Computed values

Calculations on the (010) surface of SrSO3 in P21/m (7.9 Å film) with DFT (PBEsol) yield a VBM depth below vacuum of 5.76 eV. Calculations on the (10-11) surface of Li2CaAg2As2 in R-3m (7.5 Å film) with HISS yield a VBM depth below vacuum of 3.80 eV. Calculations on a SnPb2SSe2(11-20) slab in P-3m1, no. 164 (4.2 Å thick) with DFT (r2SCAN) yield a VBM depth below vacuum of 4.75 eV. Calculations on an ultrathin sheet of GeSbTe3 in R-3, no. 148 (1 ML) with HSE06+D3 yield a VBM depth below vacuum of 5.22 eV. Calculations on a W2K2O7(010) slab in P21/c, no. 14 (13.7 Å thick) with BEEF-vdW yield a VBM depth below vacuum of 5.68 eV. Calculations on the (110) surface of YSc2InN4 in Imma (9.2 Å film) with hybrid DFT (HSE06) yield a VBM depth below vacuum of 4.24 eV. Calculations on an ultrathin sheet of SnSe5 in C2/m, no. 12 (2-layer) with DFT (r2SCAN) yield a VBM depth below vacuum of 5.95 eV. Calculations on a PdY2Ge(010) slab in Amm2, no. 38 (3.9 Å thick) with HSE12 yield a VBM depth below vacuum of 2.13 eV. With DFT (LDA), we obtain for an ultrathin sheet of ordered GaTe0.5S0.5 (remark: doubtful) a VBM depth below vacuum of 5.05 eV. With hybrid DFT (HSE06), we obtain for the (010) surface of Pb4CdS5 in Immm (11.7 Å film) a VBM depth below vacuum of 4.66 eV. Calculations on the neutral Pt_{Se} defect (site 1 of 2) in a sheet of ordered PtS0.5Se1.5 (24-atom supercell) with HISS (remark: doubtful) yield a VBM depth below vacuum of 6.57 eV. Calculations on the (001) surface of Ag2TeO3 in P21/c (7.2 Å film) with HSE12s yield a VBM depth below vacuum of 5.85 eV.